Simulation summary

formula	space group	method	D_calc [g/cm3]	average nearest-neighbour interatomic distance [angstrom]	lattice parameter a [angstrom]	cell parameter along the c axis [angstrom]	mean distance d_avg of the 6 nearest atoms from the Rh site [angstrom]
rhombohedral CaO8Rh3Sr	R3m	DFT-PBEsol	5.535	2.041	6.180	15.36	1.992